PBE+D3(BJ) predicts that CdZn$_4$STe$_4$ (space group Imm2, #44) has a computed band gap of 0.9 eV. PBE predicts that VWO$_5$ (space group I4mm, #107) has a density of states within about 0.2 eV of the Fermi level of 0.316 states/eV per atom. revPBE gives TaWMo$_2$ (space group P2/m, #10) (biaxial ε$_∥$ = +1%, (001) plane) a density of states within about 0.2 eV of the Fermi level of 0.422 states/eV per atom, a mean Fermi velocity of 7.104 10⁵ m/s, an energy relative to the unstrained cell of 4.440 meV/atom and a mean in-plane stress, positive in tension of 4.023 GPa. PBE predicts that Al2NP (space group P3m1) has a bulk modulus of 106 GPa. PBEsol gives a 2D sheet of ordered Hf$_{0.5}$Zr$_{0.5}$Se$_2$ (+3% uniaxial strain along the shortest lattice vector) a computed band gap of 0.3 eV. In experiments on PbSe (Fm-3m), the Poisson's ratio is 0.29 (300 K, ultrasonic pulse-echo), the longitudinal speed of sound is 3220 m/s (NaCl type), the transverse speed of sound is 1750 m/s (300 K, ultrasonic pulse-echo) and the Debye temperature is 138 K (200 K, calorimetric). PBEsol gives rock-salt lead selenide (space group Fm$\bar{3}$m, #225) a Poisson's ratio (Hill average) of 0.264, a longitudinal speed of sound in a polycrystal of 3.349 km/s, a transverse speed of sound in a polycrystal of 1.897 km/s and an elastic Debye temperature of 205.8 K. PBEsol gives BAlP$_2$ (space group R3m, #160) a density of 2.615 g/cm³, a mean distance to the nearest neighbour of 2.076 Å, a lattice constant a of 3.506 Å, a lattice constant c of 17.86 Å and a mean distance from the B site to its 4 nearest neighbours of 2.075 Å. PBEsol predicts that ordered In$_{0.25}$Ga$_{0.75}$P (space group P$\bar{4}$m2, #115) (in the InGa$_3$As$_4$ lattice) has an elastic constant C33 of 87.07 GPa, an elastic constant C44 of 48.59 GPa, a Poisson's ratio (Hill average) of 0.149, a longitudinal speed of sound in a polycrystal of 5.054 km/s, a transverse speed of sound in a polycrystal of 3.245 km/s and an elastic Debye temperature of 367.8 K.